Simulation summary

formula & space group & functional & result \\
\hline
YPd5Tl2 & I4/mmm & r2SCAN & density 10.43 g/cm³; energy above competing phases 129 meV/atom; cohesive energy 4.03 eV/atom; states at Fermi level 0.22 per eV per atom \\
GaAl$_3$Te$_5$ & #155 & a fit to the RPA's screening (on r2SCAN's bands) & inverse range of the screening 1.14 Å⁻¹ \\